Computed values

Crystal  System  Theory  Remark  Infrared intensity per cell for polarization perpendicular to the surface [km/mol]
(101) surface of α-cristobalite SiO2 with 4.9 Q³ silanols/nm²  band of the rock of CH3 bonded to C (mixed with the Si-O stretch of O bonded to Mo and Si; Mo-O stretch of O bonded to Mo and Si; the lower in wavenumber of 2 such; one mode per cell) at the reacting site after the step O-MoCl4* + AlEt3 → O-MoEtCl3* + AlEt2Cl (earlier: MoCl5 binds at O-H and loses Cl as HCl), slab model with a cell area of 1.6 nm²  GGA-PBEsol  not checked against measurements; another conformer than in r2SCAN+rVV10; the product may have lower forms  45